First-principles data

Calculations on CsRbZn<sub>2</sub>Br<sub>6</sub> (No. 187) with MS2 (remark: doubtful: it includes the strain energy of another functional's geometry) yield a mixing enthalpy with respect to P63/mmc CsZnBr<sub>3</sub> and P63/mmc RbZnBr<sub>3</sub> of 1.111 meV atom⁻¹.